DFT results

1. PbCu2O2(001) slab [C2/c]: the study of adsorption in HSE06+D4 (starting from r2SCAN's structures) adsorption energy E_ads of CO calculated using HSE06 with the D4 dispersion correction -0.49 eV
2. TiNb3Sn2C2 [P3m1], Cl interstitial: r2SCAN (remark: with the framework broken) single-atom chlorine binding energy in the host -3.50 eV
3. Sc2GeO2 [I4/mmm]: r2SCAN average volume per atom 15.8 Å³ per atom
4. Ca5ZnO6 [C2/m]: r2SCAN elongation of the equilibrium morphology 1.01, flatness of the equilibrium crystal shape 1.001, percentage of total facet area from the dominant form in the equilibrium morphology 67 %, mean surface energy of the equilibrium morphology 0.74 J/m^2, energy of formation of a 5 nm nanocrystal -2.807 eV/atom, sphericity of the equilibrium crystal shape 0.81
5. Bi7RhSi8O28 [P1]: r2SCAN computed E_g 2.06 eV
6. LiCa3RuO6 [R-3c]: r2SCAN enthalpy of formation -2.52 eV/atom
7. SrGa2Al2 [I4/mmm]: r2SCAN enthalpy of formation -0.43 eV/atom
8. Rb3Ca2F7 [P42/mnm]: r2SCAN bulk modulus B 45 GPa
9. half-Heusler MnAuSn(211) slab: r2SCAN E_surf 1.06 J/m^2
10. PrScGe [I4/mmm]: r2SCAN modulus of elasticity in shear 47 GPa, Young modulus 115 GPa
11. PtGeS [Pca2_1]: HSE06 with spin-orbit coupling where it matters, at 300 K density of states effective mass of holes calculated with the HSE06 hybrid functional 0.94 m_e
12. Ruddlesden–Popper Cs3Pb2Br7: r2SCAN+rVV10 elongation of the equilibrium morphology 1, flatness of the equilibrium crystal shape 1.11, percentage of total facet area from the dominant form in the equilibrium morphology 38 %, mean surface energy of the equilibrium morphology 0.16 J/m^2, energy of formation of a 5 nm nanocrystal -1.499 eV/atom, sphericity of the equilibrium crystal shape 0.88